Simulation summary

1. Ru₂Co in P6̄m2, No. 187, (112̄0) slab, 6.6 Å thick film: BLYP (remark: doubtful: it includes the strain energy of another functional's geometry) surface formation energy 2.35 J m-2
2. CrIr in P4/mmm, (110) surface, 13.1 Å film: r2SCAN meta-GGA (remark: doubtful: it includes the strain energy of another functional's geometry) surface formation energy 2.65 J m-2
3. Hf₆Sn₂Ge in P6̄2m, No. 189, (101̄0) slab, 19.6 Å thick film: SG4 (remark: doubtful: it includes the strain energy of another functional's geometry) surface formation energy 2.07 J m-2
4. ScMoO2 in R-3m, (11-20) surface, 10.6 Å film: GAM (remark: doubtful: it includes the strain energy of another functional's geometry) surface formation energy 0.14 J m-2
5. Cu₂Al in P3̄m1, No. 164, (101̄0) slab, 10.7 Å thick film: r2SCAN meta-GGA surface formation energy 1.75 J m-2
6. Zr8CN2 in C2/m, (010) surface, 3.8 Å film: r2SCAN meta-GGA surface formation energy 1.98 J m-2
7. cubic CaZrF6 in Fm-3m, (001) surface, 8.5 Å film: GGA-PBEsol surface formation energy 0.27 J m-2
8. Pt₃Te₈ in R3̄, No. 148, (0001) slab, 3.6 Å thick film: r2SCAN meta-GGA surface formation energy 0.30 J m-2
9. Y₂ZrZn₃ in P3̄m1, No. 164, (101̄0) slab, 16.8 Å thick film: r2SCAN meta-GGA surface formation energy 1.35 J m-2
10. BaPd2GaSb in P4/nmm, (100) surface, 6.9 Å film: HSE06 hybrid DFT (remark: doubtful: it includes the strain energy of another functional's geometry) surface formation energy 0.76 J m-2
11. BaPt in P6₃/mmc, No. 194, (112̄0) slab, 7.5 Å thick film: GGA-PBEsol surface formation energy 0.77 J m-2
12. lithium hexafluoroantimonate(V) in R3̄, No. 148, (101̄0) slab, 4.5 Å thick film: r2SCAN+D3(BJ)-ATM+SOC surface formation energy 1.65 J m-2